{"compound": "diamond cubic Si", "space_group": "Fd-3m", "system": "interstitial C next to interstitial N, charge 0, spin 1/2, about Cs symmetry, nucleus: Si with 4 Si at 2.32 to 2.36 Å, 3.36 Å from the atom with the most spin, mean of 2 alike", "method": "DFT-HSE06", "remark": "the isotropic part lacks core polarization", "weakest principal silicon-29 hyperfine coupling [MHz]": -46.8, "median-magnitude eigenvalue of A(²⁹Si) [MHz]": -47.3, "²⁹Si A-tensor eigenvalue of greatest magnitude [MHz]": -62.9}